Calculated properties

According to GGA-PBEsol, Sr_La in Al3LaO6 in No. 15 (1 of 4 replaced) has a substitution energy E_sub of 3.77 eV.
At the r²SCAN level, Hf_Sc in CuInSc in No. 194 (1 of 12 replaced) shows a substitution energy E_sub of 0.66 eV.
At the DFT-LDA level, Co substituting for Ni in Sc2Ni in Fd-3m (1 in 8) (remark: doubtful: it includes the strain energy of another functional's geometry) shows a substitution energy E_sub of 0.23 eV.
According to PET-OMat-S (machine-learned potential), Cu_Ni (next to 8 Al and 6 Ni) in Al4Ni3Ru in No. 123 (1 of 12 replaced) has a substitution energy E_sub of 0.80 eV.
According to BEEF-vdW, K substituting for Sr (12-fold site) in Sr6ZnIn in C2/m (1 in 24) (remark: doubtful: it includes the strain energy of another functional's geometry) has a substitution energy E_sub of 0.41 eV.
At the HSE level, As_Ge (site 1 of 2) in CGe3Si4 in No. 115 (1 of 12 replaced) (remark: doubtful: it includes the strain energy of another functional's geometry) shows a substitution energy E_sub of 0.07 eV.
According to r2SCAN+SOC, Sn_Zn (4-fold site) in Ga4La2ScZn3 in No. 21 (1 of 9 replaced) (remark: doubtful: it includes the strain energy of another functional's geometry) has a substitution energy E_sub of -0.47 eV.
According to vdW-DF-cx, Ti_Sc (8-fold site) in Sc5Si3 in No. 193 (1 of 30 replaced) (remark: doubtful: it includes the strain energy of another functional's geometry) has a substitution energy E_sub of 0.25 eV.